First-principles data

When gaseous FeCpH(CO)2⁻ (doublet, anion of: dicarbonyl(cyclopentadienyl)hydridoiron) is calculated with ωB97X-D3(BJ), the Hirshfeld spin population on the lone H on the central Fe is -0.03, the lowest Hirshfeld spin population on one carbonyl ligand is -0.01 and the highest Hirshfeld spin population on one carbonyl ligand is 0.04.